Calculated properties

At the RPBE level, cubic KTaO3 [Pm-3m] (cubic perovskite structure, in shear on (110) along [1-10], other stresses relaxed) (remark: the same calculation in r2SCAN missed its lab check; in r2SCAN an instability sets in before the peak) shows an ideal shear strength τ_max (first peak of true stress vs. strain) of 25.8 GPa.
According to HSE06 on r²SCAN geometries, hexagonal Si [P6_3/mmc] (hexagonal-diamond structure, in shear on (10-10) along [-12-10], other stresses relaxed) (remark: the same calculation in r2SCAN missed its lab check) has an ideal shear strength (estimated at the r2SCAN peak strain) of 11.2 GPa.